DFT results

Q: What does DFT-HSE06 give for Ba2ZrMoO6 [P4/mmm, tetragonal]?
A: The largest atomic moment is 1.05 μB, the magnetisation is 0.00 T and the lead of parallel spins over the best other order is -34 meV per magnetic atom.